According to DFT (PBEsol), the 180° DW on (10-10) in wurtzite-type ZnS (zigzag inversion domain boundary IDB*) (remark: not checked against measurements) has a DW energy of 155.4 mJ/m², an activation energy per unit area for moving the entire domain wall one step of 255.2 mJ/m² and a domain-to-domain polarization change, ΔP of 129.0 μC cm⁻². At the r2SCAN meta-GGA level, the 180° DW on (11-20) in wurtzite-type AgI (armchair inversion domain boundary) (remark: not checked against measurements) shows a DW energy of 26.4 mJ/m², an activation energy per unit area for moving the entire domain wall one step of 33.4 mJ/m² and a domain-to-domain polarization change, ΔP of 42.5 μC cm⁻². According to r²SCAN+rVV10, the 180° (100) wall between ferroelectric domains of Pca21 orthorhombic Hf0.5Zr0.5O2 (with the tetragonal pattern reversed and the polar layers in register, cations ordered in planes that alternate along a) (remark: not checked against measurements) has a DW energy of 242.5 mJ/m², an energy barrier for rigid translation of the entire wall by one step, O crossing the cation plane of 51.9 mJ/m², a polarisation change across the domain wall, with oxygen crossing the cation plane of 134.2 μC cm⁻² and a domain-wall expansion (wall-normal) of -5 pm. According to PBEsol on r²SCAN+rVV10 geometries, the 180° domain wall on (11-20) in wurtzite Al0.417In0.583N (the armchair inversion boundary, one random arrangement of 240 sites) (remark: not checked against measurements) has a DW energy of 271 mJ/m² and a mean domain-wall motion barrier (rigid planar wall, one step) of 265 mJ/m². At the LDA on r²SCAN+rVV10 geometries level, the 180° (010) wall between ferroelectric domains of Pca21 orthorhombic Hf0.75Zr0.25O2 (with the tetragonal pattern kept and the polar layers in register, cations ordered with one Zr in each 12-atom cell) (remark: not checked against measurements) shows a DW energy of 420 mJ/m² and a DW motion barrier for a uniform one-step displacement of the whole wall, O confined to its cation tetrahedron of 46.2 mJ/m². According to HSE06 on r²SCAN+rVV10 geometries, the 180° DW on (21-30) in wurtzite-type BN (IDB* inversion domain boundary, kinks every 2½ unit cells, wall step by motion of these kinks) (remark: not checked against measurements) has a DW energy of 930.6 mJ/m² and an activation energy per unit area for moving the entire domain wall one step of 660.9 mJ/m². According to HSE06 on r²SCAN+rVV10 geometries, the 180° DW on (10-10) in wurtzite-type AlN (IDB*, zigzag orientation, biaxial strain ε = +1% in the plane normal to [0001]) (remark: not checked against measurements) has a DW energy of 236.3 mJ/m² and an activation energy per unit area for moving the entire domain wall one step of 475.9 mJ/m². At the r2SCAN meta-GGA level, the 180° DW on (10-10) in wurtzite-type GaN (IDB*, zigzag orientation, biaxial strain ε = -2% in the plane normal to [0001]) (remark: not checked against measurements) shows a DW energy of 360.4 mJ/m², an activation energy per unit area for moving the entire domain wall one step of 649.9 mJ/m² and a domain-to-domain polarization change, ΔP of 283.6 μC cm⁻². At the HSE06 on r²SCAN+rVV10 geometries level, the 180° domain wall on (10-10) in wurtzite Al0.500Mg0.250Si0.250N (the zigzag inversion boundary IDB*, one random arrangement of 216 sites) (remark: not checked against measurements) shows a DW energy of 217 mJ/m² and a mean domain-wall motion barrier (rigid planar wall, one step) of 505 mJ/m². According to r²SCAN+rVV10, the 180° domain wall on (10-10) in wurtzite Al0.574Zn0.213Ti0.213N (the zigzag inversion boundary IDB*, one random arrangement of 216 sites) (remark: not checked against measurements) has a DW energy of 214 mJ/m². According to HSE06 on r²SCAN+rVV10 geometries, the 180° (110) wall between ferroelectric domains of Pca21 orthorhombic ZrO2 (a twin that exchanges a and b, by the operation (b,-a,-c)) (remark: not checked against measurements; the cell's two walls differ) has a DW energy of 465.5 mJ/m² and a DW motion barrier for a uniform one-step displacement of the whole wall, O confined to its cation tetrahedron of 49.6 mJ/m². According to r²SCAN+rVV10, the 180° domain wall on (010) in polar orthorhombic (Pca21) HfO2 (with the tetragonal pattern reversed and the polar layers shifted by half a cell, strained across the polar axis by +1.5% along a and 0% along b) (remark: not checked against measurements) has a DW energy of 453.9 mJ/m², a DW motion barrier for a uniform one-step displacement of the whole wall, O confined to its cation tetrahedron of 251.5 mJ/m², a polarisation jump ΔP across the wall, oxygen not leaving its cation tetrahedron of 102.2 μC cm⁻² and a domain-wall expansion (wall-normal) of 6 pm. According to r²SCAN+rVV10, the 180° DW on (10-10) in wurtzite-type Al0.250In0.750N (inversion domain boundary of zigzag IDB* type, one randomly generated alloy arrangement with 216 sites) (remark: not checked against measurements) has a DW energy of 252 mJ/m² and a mean domain-wall motion barrier (rigid planar wall, one step) of 461 mJ/m². According to r²SCAN+rVV10, the 180° domain wall on (10-10) in wurtzite Al0.833Yb0.167N (the zigzag inversion boundary IDB*, one random arrangement of 216 sites) (remark: not checked against measurements) has a DW energy of 201 mJ/m² and a mean domain-wall motion barrier (rigid planar wall, one step) of 489 mJ/m². According to r²SCAN+rVV10, the 180° domain wall on (11-20) in wurtzite Al0.583Mg0.208Zr0.208N (the armchair inversion boundary, one random arrangement of 240 sites) (remark: not checked against measurements) has a DW energy of 221 mJ/m² and a mean domain-wall motion barrier (rigid planar wall, one step) of 155 mJ/m². At the HSE06 on r²SCAN+rVV10 geometries level, the 180° DW on (10-10) in wurtzite-type Ga0.917La0.083N (inversion domain boundary of zigzag IDB* type, one randomly generated alloy arrangement with 216 sites) (remark: not checked against measurements) shows a DW energy of 205 mJ/m² and a mean domain-wall motion barrier (rigid planar wall, one step) of 535 mJ/m². According to r2SCAN meta-GGA, the 180° DW on (11-20) in wurtzite-type ZnO (armchair inversion domain boundary, +5% biaxial strain perpendicular to the c axis) (remark: not checked against measurements) has a DW energy of 124.3 mJ/m², an activation energy per unit area for moving the entire domain wall one step of 52.7 mJ/m² and a domain-to-domain polarization change, ΔP of 125.0 μC cm⁻². According to LDA on r²SCAN+rVV10 geometries, the 180° DW on (11-20) in wurtzite-type Al0.500Sc0.500N (armchair inversion domain wall, one random 240-site supercell) (remark: not checked against measurements) has a DW energy of 119 mJ/m². According to DFT (PBEsol), the 180° DW on (11-20) in wurtzite-type AlP (armchair inversion domain boundary) (remark: not checked against measurements) has a DW energy of 231.7 mJ/m², an activation energy per unit area for moving the entire domain wall one step of 229.8 mJ/m² and a domain-to-domain polarization change, ΔP of 184.1 μC cm⁻². At the r2SCAN meta-GGA level, the 180° (100) wall between ferroelectric domains of Pca21 orthorhombic Zr0.75Hf0.25O2 (with the tetragonal pattern reversed and the polar layers in register, cations ordered with one Hf in each 12-atom cell) (remark: not checked against measurements; a lower form on the path isn't counted) shows a DW energy of 264.7 mJ/m² and an energy barrier for rigid translation of the entire wall by one step, O crossing the cation plane of 43.9 mJ/m². At the DFT (PBEsol) level, the 180° domain wall on (11-20) in R3c LiNbO3 (the Y wall, at +3% biaxial strain across the polar axis) (remark: not checked against measurements) shows a DW energy of 128.2 mJ/m² and a domain-to-domain polarization change, ΔP of 151.5 μC cm⁻². At the r²SCAN on r²SCAN+rVV10 geometries level, the 180° DW on (21-30) in wurtzite-type Ga0.750Sc0.250N (IDB*-type boundary kinked every 2½ cells, advancing by displacement of its kinks, a single 216-site random arrangement) (remark: not checked against measurements) shows a DW energy of 269 mJ/m². According to r²SCAN+rVV10, the 180° domain wall on (10-10) in wurtzite Al0.500Mg0.250Hf0.250N (the zigzag inversion boundary IDB*, one random arrangement of 216 sites) (remark: not checked against measurements) has a DW energy of 162 mJ/m² and a mean domain-wall motion barrier (rigid planar wall, one step) of 225 mJ/m². At the r²SCAN+rVV10 level, the 180° DW on (10-10) in wurtzite-type BeO (IDB*, zigzag orientation, biaxial strain ε = +4% in the plane normal to [0001]) (remark: not checked against measurements) shows a DW energy of 193.9 mJ/m², an activation energy per unit area for moving the entire domain wall one step of 422.7 mJ/m², an activationless field for motion of the whole domain wall at 0 K of 30 MV/cm and a domain-to-domain polarization change, ΔP of 227.7 μC cm⁻².